At the DFT-PBE level, hexagonal AgO₃Sc (P6₃cm, No. 185) (constrained to the YAgO₃ lattice) shows an average nearest-neighbor distance of 2.099 Å and a mean Sc-site bond distance (CN = 7) of 2.318 Å.
According to DFT-PBEsol, monoclinic GaN₆Sc₅ (P2/m, No. 10) (constrained to the Sc₅InN₆ lattice) has an average nearest-neighbor distance of 2.230 Å and a mean Ga-site bond distance (CN = 6) of 2.233 Å.
According to DFT-PBEsol, InAsS2 (P-6m2) (on the lattice of InSbS2) has an average nearest-neighbor distance of 2.673 Å and a mean As-site bond distance (CN = 6) of 2.625 Å.
At the DFT-PBE level, tetragonal Ba₂O₉SrTi₃ (P4mm, No. 99) (-2.4% biaxial (001) strain at constant perpendicular cell length) shows an average nearest-neighbor distance of 2.060 Å, a shortest center-to-vertex distance in the Sr coordination polyhedron of 2.665 Å and a distance from strontium to the furthest atom in its first coordination sphere of 2.874 Å.
At the DFT-PBEsol level, tetragonal CdO₂Zn (P4̄m2, No. 115) (+2.4% biaxial (001) strain at constant perpendicular cell length) shows an average nearest-neighbor distance of 2.070 Å, a shortest center-to-vertex distance in the O coordination polyhedron of 2.020 Å and a distance from oxygen to the furthest atom in its first coordination sphere of 2.220 Å.
According to DFT-r2SCAN, hexagonal AgCu₂Sn (P6̄m2, No. 187) (+1.6% biaxial (0001) strain at constant perpendicular cell length) has an average nearest-neighbor distance of 2.560 Å, a shortest center-to-vertex distance in the Cu coordination polyhedron of 2.418 Å and a distance from copper to the furthest atom in its first coordination sphere of 2.702 Å.
At the DFT-PBEsol level, rock-salt AsY (constrained to the ErAs lattice) shows an average nearest-neighbor distance of 2.864 Å and a mean Y-site bond distance (CN = 6) of 2.864 Å.
At the DFT-PBE level, orthorhombic AgCu₅Pb₂ (Amm2, No. 38) (constrained to the AgCu₅Sn₂ lattice) shows an average nearest-neighbor distance of 2.623 Å and a mean Pb-site bond distance (CN = 12) of 2.852 Å.